[r2SCAN+rVV10] otherwise H-saturated Si(001)(2×1), reaction PH3(g) → PH2* + H* (dissociative adsorption) at the two atoms of one dimer (bare Ge and bare Ge), in-plane supercell area 2.36 nm²: transition-state interatomic distance of the P–Ge bond made in the reaction = 2.35 Å, transition-state interatomic distance of the H–Ge bond made in the reaction = 2.04 Å, R(P-H) in the transition-state geometry, bond broken = 1.60 Å, lower-bound estimate of the transition structure's imaginary frequency = 855 cm^-1